DFT results

r2SCAN+rVV10//rev-vdW-DF2 run on the reaction Mo(CH2CHCH2)Cp(CO)2* → MoCp(CO)2* + CH2CHCH2* on Mo(110) precovered with 1.7 (Cp) per nm², 1.75 nm² cell (remark: the same calculation in rev-vdW-DF2 missed its lab check on clean surfaces' barriers; no saddle, as the path falls straight to the products) finished: E_max(proposed path) − E(gas-phase reactant) = -5.66 eV
r2SCAN+rVV10//rev-vdW-DF2 run on scission of surface-bound Al(CH3)Cl2 into surface-bound AlCl2 and CH3 on Ru(0001) (remark: the same calculation in rev-vdW-DF2 missed its lab check; no saddle, as the path falls straight to the products) finished: E_max(proposed path) − E(gas-phase reactant) = -2.63 eV
optB88-vdW//rev-vdW-DF2 run on scission of surface-bound RhH(PF3)4 into surface-bound RhH(PF3)3 and PF3 on Rh(111) (remark: the same calculation in rev-vdW-DF2 missed its lab check; no saddle was found on the path) finished: E_max(proposed path) − E(gas-phase reactant) = -1.31 eV
rev-vdW-DF2 run on the reaction SiBr3Cl* → SiBr2Cl* + Br* on Si/Ti-terminated C54-TiSi2(131) (axes a < b < c) (remark: this method missed its lab check; it probably has a faster way to split; no saddle, as the path falls straight to the products; a reactant or product has no intact minimum) finished: E_max(proposed path) − E(gas-phase reactant) = -1.15 eV